First-principles data

Compound	Symmetry	Case	Theory	Remark	Electron affinity [eV]
magnesium beryllium arsenide MgBe$_2$As$_2$	P-3m1, no. 164	(11-20) surface, 11.3 Å thick layer	DFT-LDA	-	4.02
InGaSeTe	-	neutral vacant Te site in a sheet, 36-site supercell	HSE06@PBE	doubtful	3.79
Ag$_2$LiCl$_2$Br (11-20) surface	P3m1, no. 156	7.7 Å thick layer	HSE06 hybrid DFT	-	3.67
Bi5SbSeTe8	-	sheet	PBE+D3(BJ)	-	4.45
CaZn2As2	P-3m1	(11-20) surface, 4.2 Å film	DFT (PBE)	-	3.14
gallium aluminum nitride Ga$_3$AlN$_4$	C2/m, no. 12	(010) surface, 7.5 Å thick layer	HSE06 hybrid DFT	doubtful: the step to a band edge, which was taken from another method's bands, may not hold here	4.57
KSbSe$_2$ (001) surface	P2/c, no. 13	18.8 Å thick layer	DFT (PBE)	-	3.62
zincblende tin monocarbide (110) surface	-	hydrogen-terminated film, 7.1 Å thick	DFT (PBEsol)	-	2.47